DFT results

We ran optB88-vdW on the neutral Hf vacancy (V_Hf) in FeB-type HfSi (hafnium-rich, 32 atoms/cell) (remark: doubtful: it includes the strain energy of another functional's geometry) and found that its defect formation energy is 3.25 eV. When the (11-20) surface of Ga2AlAs3 (P3m1) (10.2 Å film) is calculated with HSE06@PBE, the calculated band gap is 1.43 eV. We ran LAK on monoclinic ordered Sn0.25Ge0.75Te (Cm) and found that its calculated gap between filled and empty levels is 0.171 eV. When monoclinic ordered SnS0.5Te0.5 (Cm) is calculated with PET-OMat-S (machine-learned potential), the volume is 29.1 Å³/atom. We ran r²SCAN on the (010) facet of monoclinic Ni3Sn3Bi (Cm) (10.2 Å slab) and found that its work function is 4.47 eV. We ran DFT-LDA on a neutral Pb vacancy in galena (PbS) (Fm-3m) (32-atom cell) and found that its calculated widest gap near the Fermi level is 0.284 eV and its calculated gap between filled and empty levels is 0.000 eV. In the lab, undoped PbS (Fm-3m) shows a band gap of 0.41 eV (bulk). When the (110) facet of zinc blende AlN (4.6 Å slab) is calculated with GGA-PBEsol, the electron affinity is 3.62 eV. In the lab, AlN (P63mc) shows an electron affinity of 1.9 eV. We ran GGA-PBE on a Cl substitutional on Se (Cl_Se) (site 1 of 3) in trigonal SnPt2Se6 (P-3m1) (1 of 24 replaced) and found that its density of states within about 0.4 eV of the Fermi level is 0.195 states/eV per atom.